Simulation summary

Compound & Method & Remark & Density [g/cm³] \\
\hline
melt-quenched amorphous TiO$_2$-HfO$_2$-Al$_2$O$_3$ (29.7 mol% HfO$_2$ and 9.9 mol% Al$_2$O$_3$, balance TiO$_2$) & r²SCAN+rVV10 & a learned potential made the glass & 5.50 \\
melt-quenched amorphous SiO$_2$-GeO$_2$-WO$_3$-TiO$_2$ (28 mol% GeO$_2$, 24 mol% WO$_3$ and 8 mol% TiO$_2$, balance SiO$_2$) & r²SCAN+rVV10 & a learned potential made the glass & 3.62 \\